Computed values

crystal, symmetry, theory, mean density of states in a window of roughly ±0.2 eV centred on EF [states/eV per atom], average electron speed at the Fermi level [10⁵ m/s], Voigt–Reuss–Hill shear modulus [GPa], aggregate Young's modulus Y (VRH) [GPa], C11 [GPa], C12 [GPa]
CNbW, "P3m1, trigonal", PBEsol, 0.356, 6.349, 159.4, 402.3, 517.9, 136.3